| crystal | case | functional | calculated energy gap [eV] |
|---|---|---|---|
| α-sodium aluminium hydride | -1.5% biaxial strain parallel to (001) | GW (G0W0 from PBE) | 7.03 |